SnIrMg (P4/nmm, no. 129) by r²SCAN => magnetic moment per atom 0.00 Bohr magnetons per atom
MoB2P4 (P63mc, no. 186) by r²SCAN => magnetic moment per atom 0.00 Bohr magnetons per atom
NiAs-type BiPt (P63/mmc, no. 194) by r²SCAN => magnetic moment per atom 0.00 Bohr magnetons per atom
ordered Ga0.5Al0.5P (P-4m2, no. 115) by optB86b-vdW => magnetic moment per atom 0.00 Bohr magnetons per atom
SnSr2 (Pnma, no. 62) by r²SCAN => magnetic moment per atom 0.00 Bohr magnetons per atom
ZrClF (R-3m, no. 166) by HSE06+D3 => magnetic moment per atom 0.00 Bohr magnetons per atom
ZnPo (F-43m) by r2SCAN+rVV10 => magnetic moment per atom 0.00 Bohr magnetons per atom
PbNa4O4 (P-1, no. 2) by r²SCAN => magnetic moment per atom 0.00 Bohr magnetons per atom
Ru2GeSi (Fm-3m) by r²SCAN => magnetic moment per atom 0.00 Bohr magnetons per atom
GaO2H (Cmc21, no. 36) by r²SCAN => magnetic moment per atom 0.00 Bohr magnetons per atom
Ta4N5 (I4/m, no. 87) by r²SCAN => magnetic moment per atom 0.00 Bohr magnetons per atom
Mo2BaAs2 (Cmcm, no. 63) by r²SCAN => magnetic moment per atom 0.00 Bohr magnetons per atom
Pt6Gd2H (R3m, no. 160) by r²SCAN => magnetic moment per atom 1.56 Bohr magnetons per atom
Pb5TlRh2Cs (Cmmm, no. 65) by PBE => magnetic moment per atom 0.00 Bohr magnetons per atom
Bi2SrKO6 (Pmn21, no. 31) by r²SCAN => magnetic moment per atom 0.00 Bohr magnetons per atom
ZrBr (R-3m) by rev-vdW-DF2 => magnetic moment per atom 0.00 Bohr magnetons per atom